{"compound": "chalcopyrite silver gallium selenide", "space_group": "I-42d", "system": "Ga_{Ag}", "method": "r2SCAN with HSE06 band edges", "remark": "further charges may be stable", "unpaired electrons (charge +2)": 0.00, "unpaired electrons (charge +1)": 1, "unpaired electrons (charge 0)": 0.00}
{"compound": "Ga4SnSb2Se", "space_group": "I-42m", "system": "Mn on Ga's site", "method": "r2SCAN+rVV10 with HSE06 band edges", "remark": "further charges may be stable", "unpaired electrons (charge 0)": 4, "unpaired electrons (charge -1)": 5}
{"compound": "Sr4O4Se3", "space_group": "Pm", "system": "Cl_{O}, 1b position, fractional coordinates 0.67, 0.5, 0.33", "method": "r2SCAN with HSE06 band edges", "unpaired electrons (charge +1)": 0.00, "unpaired electrons (charge 0)": 1, "unpaired electrons (charge -1)": 0.00}
{"compound": "AlMgYSe4", "space_group": "Imma", "system": "Mg_{Al}", "method": "r2SCAN+rVV10 with HSE06 band edges", "unpaired electrons (charge +2)": 1, "unpaired electrons (charge +1)": 0.00, "unpaired electrons (charge -1)": 0.00}
{"compound": "lisiguangite (PtCuBiS3)", "system": "Pt_{Cu}", "method": "r2SCAN with HSE06 band edges", "remark": "further charges may be stable", "unpaired electrons (charge +1)": 2, "unpaired electrons (charge 0)": 1, "unpaired electrons (charge -1)": 0.00}
{"compound": "C-type lutetium oxide", "system": "v_{O}", "method": "r2SCAN with HSE06 band edges", "unpaired electrons (charge +2)": 0.00, "unpaired electrons (charge +1)": 1, "unpaired electrons (charge 0)": 0.00, "unpaired electrons (charge -1)": 1}
{"compound": "LaAlO3", "space_group": "Cmcm", "system": "Mg on La's site, site 8e at 0.33 0 0", "method": "r2SCAN with HSE06 band edges", "unpaired electrons (charge +2)": 1, "unpaired electrons (charge +1)": 0.00, "unpaired electrons (charge 0)": 1, "unpaired electrons (charge -1)": 0.00}
{"compound": "K2UO4 (potassium uranate)", "space_group": "I4/mmm", "system": "Ba_{K}", "method": "r2SCAN with HSE06 band edges", "unpaired electrons (charge +1)": 0.00, "unpaired electrons (charge 0)": 1}
{"compound": "YRbO2", "space_group": "R-3m", "system": "Zr_{Y}", "method": "r2SCAN with HSE06 band edges", "remark": "further charges may be stable", "unpaired electrons (charge +1)": 0.00, "unpaired electrons (charge 0)": 1}
{"compound": "La2YRhO6", "space_group": "P21/c", "system": "Mg on La's site", "method": "r2SCAN with HSE06 band edges", "unpaired electrons (charge 0)": 1, "unpaired electrons (charge -1)": 0.00}
{"compound": "CdBeGe2P4", "space_group": "I-4", "system": "Mn_{Ge}, Wyckoff 2d, x = 0, y = 0.5, z = 0.75", "method": "r2SCAN with HSE06 band edges", "unpaired electrons (charge +1)": 2, "unpaired electrons (charge 0)": 3, "unpaired electrons (charge -1)": 4, "unpaired electrons (charge -2)": 5}
{"compound": "ordered Ga0.2Al0.8P", "space_group": "Imm2", "system": "v_{Al}, Wyckoff 4d, x = 0, y = 0.4, z = 0", "method": "r2SCAN with HSE06 band edges", "remark": "further charges may be stable", "unpaired electrons (charge +3)": 0.00, "unpaired electrons (charge +1)": 0.00, "unpaired electrons (charge -1)": 2, "unpaired electrons (charge -2)": 1, "unpaired electrons (charge -3)": 0.00}